Calculated properties

Within hybrid DFT (HSE06), interstitial nitrogen next to substitutional germanium on the aluminum site (Nᵢ–Ge_Al) in wurtzite aluminum nitride (charge +1, spin 1/2, about Cs symmetry, nucleus: N with 1 N at 1.34 Å and 3 Al at 1.85 to 2.22 Å, part of the defect, 1.34 Å from the atom with the most spin) is found to have an isotropic ¹⁴N hyperfine coupling a of 5.16 MHz, an axial ¹⁴N hyperfine coupling b (A∥ = a + 2b) of 16.1 MHz, a quadrupole coupling eQVzz/h of ¹⁴N of -4.81 MHz, a field-gradient asymmetry η of 0.67, a net spin on the atom (in its Voronoi cell) of 0.261 electrons and a net s spin on the atom (in its PAW sphere) of 0.005 electrons.